DFT results

Ti<sub>3</sub>Mo<sub>4</sub>B<sub>8</sub>C<sub>2</sub> (Immm, #71); r²SCAN; density: 6.67 g/cm³; energy above competing phases: 50 meV/atom; cohesive energy: 6.67 eV/atom; states at Fermi level: 0.21 per eV per atom
ordered Sr<sub>0.25</sub>Ca<sub>0.75</sub>N (Cm, #8); r²SCAN; density: 2.93 g/cm³; energy above competing phases: 29 meV/atom; cohesive energy: 4.21 eV/atom
I<sub>2</sub>O<sub>5</sub> (P2<sub>1</sub>/c, #14); r2SCAN+rVV10; density: 5.30 g/cm³; energy above competing phases: -59 meV/atom; cohesive energy: 2.74 eV/atom; vs measured: density = 4.98 g/cm³ (298 K)
ScHfNiIr<sub>5</sub> (P4/mmm, #123); r²SCAN; density: 17.44 g/cm³; energy above competing phases: 50 meV/atom; cohesive energy: 7.03 eV/atom; states at Fermi level: 0.85 per eV per atom